formula & space group & theory & net moment [μB per atom] \\
\hline
WMoC & Pna2$_1$ & DFT (r2SCAN) & 0.0 \\
CsTl$_4$F$_5$ & I4 & HSEsol & 0.0 \\